dried a-SiO<sub>2</sub> slab with a free OH coverage of 1.4 nm⁻² and strained Si exposed at the surface, C atom (bonded to O and 2 C) of intact adsorbed acetone, 0.69 nm⁻² coverage / r2SCAN on r2SCAN+rVV10 geometries (remark: one small patch, and a learned potential made the glass; the surface is metastable, as it has a lower form; at best metastable, as a reacted form is lower; less sure, as electrons probably drifted into a level that the hole pulls down) / final-state partial charge on C from Bader analysis, including the charge of the core hole: -0.17 e / adsorbate's uptake of Bader electrons in response to core ionisation (overstates the charge transfer): 0.52